DFT results

compound  case  functional  remark  result
amorphous InGaZnO$_4$ film surface with an areal OH density of 6.9/nm²  reaction MoOCl4 → MoOCl3* + Cl*, A = 1.16 nm² per cell  optB88-vdW//r2SCAN+rVV10  not checked against measurements; one patch of a glass that a learned potential made; other bonds change too; the slab has a lower form  reaction energy from the separated reactants to the adsorbed products -2.29 eV
amorphous WO3 with 4.1 OH per nm² (a model of tungsten's native oxide), carrying the product of O-H* + Ru(EtCp)(dmpd) → O-Ru(EtCp)* + Hdmpd  reaction Ru(EtCp)* + H2 → RuH* + EtCpH, A = 1.46 nm² per cell  r2SCAN+rVV10  not checked against measurements; one patch of a glass that a learned potential made; the precursor's own reaction is doubtful  reaction energy from the separated reactants to the adsorbed products -0.01 eV; ΔE, separated reactants → separated products, annealed surface 2.70 eV
model SiOCH: methylated a-SiO$_2$, 2.8 Si-CH$_3$ nm⁻², 1.4 OH nm⁻²  reaction CCTBA → Co2(CO)5(C6H10)* + CO (CCTBA = dicobalt hexacarbonyl tert-butylacetylene) at a full inhibitor layer of (dimethylamino)trimethylsilane (bound by SiMe3(NMe2) + H* → SiC3H9* + C2H7N; 0.7 per nm²), A = 1.45 nm² per cell  optB88-vdW//r2SCAN+rVV10  not checked against measurements; its electronic state is in doubt; one patch of a glass that a learned potential made; the slab may have a lower form  reaction energy from the separated reactants to the adsorbed products 0.80 eV; net reaction energy with reactants and products at infinite separation 1.14 eV
amorphous HfO$_2$ film surface with an areal OH density of 6.7/nm²  reaction O-H* + CoCp2 → O-Co(C5H5)* + CpH (CoCp2 = bis(cyclopentadienyl)cobalt), A = 1.19 nm² per cell  rev-vdW-DF2//r2SCAN+rVV10  not checked against measurements; its electronic state is in doubt; one patch of a glass that a learned potential made  net reaction energy with reactants and products at infinite separation 0.70 eV; desorption energy of the gaseous by-product 0.94 eV
amorphous MoO$_3$ with 4.1 OH/nm² (model of the native oxide on Mo)  reaction [C2H5O]* + Ru(EtCp)2 → EtCp* + [C2H5O]Ru(EtCp) (Ru(EtCp)2 = bis(ethylcyclopentadienyl)ruthenium) at a full inhibitor layer of ethanol (bound by EtOH + OH* → C2H5O* + H2O; 3.4 per nm²), A = 1.46 nm² per cell  optB88-vdW//r2SCAN+rVV10  not checked against measurements; one patch of a glass that a learned potential made  net reaction energy with reactants and products at infinite separation 2.11 eV
bare TiN(100) surface  reaction [C6H5N]H* + AlHMe2 → [C6H5N]AlHMe* + CH4 (AlHMe2 = hydridodimethylaluminium) at a full inhibitor layer of aniline (bound by aniline → C6H6N* + ½ H2; 4.5 per nm²), A = 1.78 nm² per cell  rev-vdW-DF2//r2SCAN+rVV10  not checked against measurements  reaction energy from the separated reactants to the adsorbed products -0.89 eV; net reaction energy with reactants and products at infinite separation -1.10 eV
clean (111) surface of copper  reaction HfCl4 → HfCl3* + Cl* at a full inhibitor layer of benzoic acid (bound by PhCOOH → C7H5O2* + ½ H2; 5.4 per nm²), A = 1.48 nm² per cell  rev-vdW-DF2//r2SCAN+rVV10  not checked against measurements; includes a rearrangement of the surface; the inhibitors move aside, over an unknown barrier  reaction energy from the separated reactants to the adsorbed products -0.10 eV
hydroxylated m-ZrO$_2$(-111), bridging OH coverage 4.5 nm⁻²  reaction [C4H9S]* + MoO2Cl2 → Cl* + [C4H9S]MoO2Cl* at a full inhibitor layer of butanethiol (bound by BuSH + OH* → C4H9S* + H2O; 3.0 per nm²), A = 1.33 nm² per cell  ωB97M-V//r2SCAN+rVV10  not checked against measurements  net reaction energy with reactants and products at infinite separation 0.17 eV
H/Si(110) (1 H on each first-layer Si)  reaction Si-H* + HfCp(NMe2)3 → Si-Hf(NMe2)3* + CpH (HfCp(NMe2)3 = (cyclopentadienyl)tris(dimethylamido)hafnium), A = 1.25 nm² per cell  optB88-vdW//r2SCAN+rVV10  not checked against measurements  net reaction energy with reactants and products at infinite separation 0.53 eV
wurtzite CoO(0001) with 5.7 bridging OH per nm² (a model of cobalt's native oxide), carrying the product of Mo(CO)6 → Mo(CO)5* + CO  reaction Mo(CO)5* + H2 → Mo(CO)4(H2)* + CO, A = 1.40 nm² per cell  optB88-vdW//r2SCAN+rVV10  not checked against measurements; this method nearly closes the oxide's gap  reaction energy from the separated reactants to the adsorbed products 0.21 eV; net reaction energy with reactants and products at infinite separation 1.15 eV; desorption energy of the gaseous by-product 0.94 eV
Cu2O(100) with 5.6 bridging OH per nm² (a model of copper's native oxide), carrying the product of O-H* + Ru(EtCp)(dmpd) → O-Ru(EtCp)* + Hdmpd  reaction Ru(EtCp)* + H2 → RuH* + EtCpH, A = 1.43 nm² per cell  HSE06-D3(BJ)//r2SCAN+rVV10  not checked against measurements; the precursor's own reaction is doubtful  reaction energy from the separated reactants to the adsorbed products 0.18 eV; net reaction energy with reactants and products at infinite separation 2.90 eV; desorption energy of the gaseous by-product 2.72 eV
clean (111) surface of platinum  reaction C4H9S* + H2 → BuSH + H* at a full inhibitor layer of butanethiol (bound by BuSH → C4H9S* + ½ H2; 5.4 per nm²), A = 1.67 nm² per cell  RPBE//r2SCAN+rVV10  r2SCAN+rVV10 missed its lab check on layers' densities and losses; the reference surface relaxed to a lower form  reaction energy from the separated reactants to the adsorbed products 0.94 eV; net reaction energy with reactants and products at infinite separation -0.76 eV; desorption energy of the gaseous by-product -1.70 eV
(0001)-oriented hexagonal La$_2$O$_3$ with a hydroxyl-terminated surface carrying 10.0 OH sites per nm²  reaction MoO2Cl2 → MoO2Cl* + Cl* at a full inhibitor layer of aniline (bound by aniline + OH* → C6H6N* + H2O; 3.3 per nm²), less one molecule per cell,, A = 1.20 nm² per cell  r2SCAN+rVV10  not checked against measurements; the slab has a lower form; the surface has many forms, and lower ones may exist  reaction energy from the separated reactants to the adsorbed products -1.57 eV
bare W(110)  reaction [C6H5N]H* + SiH3(NSi2H6) → [C6H5N]SiH3* + disilazane at a full inhibitor layer of aniline (bound by aniline → C6H6N* + ½ H2; 2.7 per nm²), 1.48 nm² cell  r2SCAN+rVV10  not checked against measurements; other bonds change too  reaction energy from the separated reactants to the adsorbed products -1.52 eV; net reaction energy with reactants and products at infinite separation -0.90 eV
bare Mo(110)  reaction C8H17S* + H2 → OctSH + H* at a full inhibitor layer of 1-octanethiol (bound by OctSH → C8H17S* + ½ H2; 5.9 per nm²), 1.54 nm² cell  RPBE//r2SCAN+rVV10  r2SCAN+rVV10 missed its lab check on layers' densities and losses  reaction energy from the separated reactants to the adsorbed products 0.54 eV; net reaction energy with reactants and products at infinite separation -0.82 eV; desorption energy of the gaseous by-product -1.37 eV
clean (0001) surface of ruthenium  reaction [C6H5FN]* + Ru(tmm)(CO)3 → [C6H5FN]Ru(tmm)(CO)2* + CO (Ru(tmm)(CO)3 = tricarbonyl(trimethylenemethane)ruthenium) at a full inhibitor layer of FC6H4NH2 (bound by FC6H4NH2 → C6H5NF* + ½ H2; 2.5 per nm²), A = 1.57 nm² per cell  r2SCAN+rVV10  not checked against measurements  reaction energy from the separated reactants to the adsorbed products -1.32 eV; net reaction energy with reactants and products at infinite separation 0.68 eV
clean (111) surface of iridium  reaction Ru(tmm)(CO)3 → Ru(tmm)(CO)2* + CO* (Ru(tmm)(CO)3 = tricarbonyl(trimethylenemethane)ruthenium) at a full inhibitor layer of (dimethylamino)trimethylsilane (bound by SiMe3(NMe2) → SiC5H14N* + ½ H2; 1.9 per nm²), A = 1.59 nm² per cell  rev-vdW-DF2//r2SCAN+rVV10  not checked against measurements; the inhibitors move aside, over an unknown barrier  reaction energy from the separated reactants to the adsorbed products -0.83 eV
a-Si$_3$N$_4$ surface bearing 4.3 NH$_2$ groups and 4.3 NH groups per nm²  reaction N-H* + Cu(dmap)2 → N-Cu(dmap)* + Hdmap (Cu(dmap)2 = bis(1-dimethylamino-2-propoxo)copper), A = 2.33 nm² per cell  ωB97M-V//r2SCAN+rVV10  not checked against measurements; its edge-sharing tetrahedra may be unusually reactive; one patch of a glass that a learned potential made; the slab has a lower form  reaction energy from the separated reactants to the adsorbed products -1.02 eV; net reaction energy with reactants and products at infinite separation 0.08 eV; desorption energy of the gaseous by-product 1.10 eV
amorphous Al$_2$O$_3$ film surface with an areal OH density of 7.2/nm²  reaction Ru(acac)3 → Ru(acac)2* + acac* (Ru(acac)3 = tris(acetylacetonato)ruthenium), A = 2.22 nm² per cell  r2SCAN+rVV10  not checked against measurements; one patch of a glass that a learned potential made; the slab has a lower form  reaction energy from the separated reactants to the adsorbed products -0.54 eV
amorphous Si2N2O with 1.7 NH2, 3.4 OH and 3.4 NH per nm²  reaction O-H* + RuCp2 → O-Ru(C5H5)* + CpH (RuCp2 = bis(cyclopentadienyl)ruthenium), 1.18 nm² cell  rev-vdW-DF2//r2SCAN+rVV10  not checked against measurements; its edge-sharing tetrahedra may be unusually reactive; one patch of a glass that a learned potential made; the slab has a lower form  reaction energy from the separated reactants to the adsorbed products 0.64 eV; net reaction energy with reactants and products at infinite separation 2.23 eV; desorption energy of the gaseous by-product 1.60 eV
clean (010) surface of orthorhombic NiSi (Pnma, b < a and b < c)  reaction [C4H9S]* + Hf(NMe2)4 → NMe2* + [C4H9S]Hf(NMe2)3 (Hf(NMe2)4 = tetrakis(dimethylamido)hafnium) at a full inhibitor layer of butanethiol (bound by BuSH → C4H9S* + H*; 4.4 per nm²), less one molecule per cell,, A = 1.13 nm² per cell  r2SCAN+rVV10  not checked against measurements; other bonds change too; the reference layer relaxed to a lower form; the slab has a lower form  reaction energy from the separated reactants to the adsorbed products -0.90 eV; net reaction energy with reactants and products at infinite separation 0.20 eV
disordered RuO2 layer on Ru(0001), with 3.8 OH per nm² (a model of ruthenium's native oxide)  reaction O-H* + Ru(EtCp)2 → O-Ru(EtCp)* + EtCpH (Ru(EtCp)2 = bis(ethylcyclopentadienyl)ruthenium) at a full inhibitor layer of acetylacetone (enol) (bound by Hacac + OH* → C5H7O2* + H2O; 2.5 per nm²), less one molecule per cell,, 1.57 nm² cell  rev-vdW-DF2//r2SCAN+rVV10  not checked against measurements; its electronic state is in doubt; one patch of a glass that a learned potential made  reaction energy from the separated reactants to the adsorbed products 0.62 eV; net reaction energy with reactants and products at infinite separation 0.97 eV
uncovered cubic TaN(100) in a distorted form  reaction C4H10O3P* + H2O → BuPO3H2 + OH* at a full inhibitor layer of butylphosphonic acid (bound by BuPO3H2 → PC4H10O3* + ½ H2; 5.2 per nm²), A = 1.54 nm² per cell  RPBE//r2SCAN+rVV10  r2SCAN+rVV10 missed its lab check on layers' densities and losses; other bonds change too; the ideal slab's distortion is peculiar to this cell; the reference surface relaxed to a lower form  reaction energy from the separated reactants to the adsorbed products 1.04 eV
bare Co(0001)  reaction Hf(NMe2)4 → C8H23HfN4* + H* (by C-H scission; Hf(NMe2)4 = tetrakis(dimethylamido)hafnium) at a full inhibitor layer of butanal (bound by butanal → C4H7O* + ½ H2; 6.1 per nm²), less one molecule per cell,, 1.47 nm² cell  r2SCAN+rVV10  not checked against measurements; a product has no bond to the surface, and might desorb; the inhibitors move aside, over an unknown barrier; the reference layer relaxed to a lower form  reaction energy from the separated reactants to the adsorbed products 0.64 eV